Calculated properties

According to r2SCAN+rVV10, a freestanding (001)-oriented tetragonal ZrO₂ (P42/nmc) thin film with a thickness of 6 cation layers (Miller indices referred to a 3.6 × 3.6 × 5.2 Å cell, under -1.5% biaxial strain, clean surfaces) (remark: not checked against measurements) has a mean cation Bader charge in cation layer 1 (counted from the surface, mean of both faces) of 2.60 e, a mean cation Bader charge in cation layer 2 (counted from the surface, mean of both faces) of 2.67 e and a mean cation Bader charge in cation layer 3 (counted from the surface, mean of both faces) of 2.67 e.
According to r2SCAN+rVV10, a free-standing (010) film of 4 cation layers cut from polar orthorhombic (Pca21) Hf0.5Zr0.5O2 (polar axis c, Hf and Zr in alternate planes, bare) (remark: not checked against measurements) has a mean cation Bader charge in cation layer 1 (counted from the surface, mean of both faces) of 2.58 e and a mean cation Bader charge in cation layer 2 (counted from the surface, mean of both faces) of 2.66 e.
According to r2SCAN+rVV10, a freestanding (011)-oriented HfO₂ thin film 4 cation layers thick, cut from the ferroelectric orthorhombic Pca2_1 phase (spontaneous polarization along c, positive termination gains 1 F⁻ and negative termination has 1 O swapped for F, both per 37 Å²) (remark: not checked against measurements) has a mean cation Bader charge in cation layer 1 (counted from the polarization's positive face) of 2.62 e, a mean cation Bader charge in cation layer 2 (counted from the polarization's positive face) of 2.63 e, a mean cation Bader charge in cation layer 3 (counted from the polarization's positive face) of 2.67 e and a mean cation Bader charge in cation layer 4 (counted from the polarization's positive face) of 2.60 e.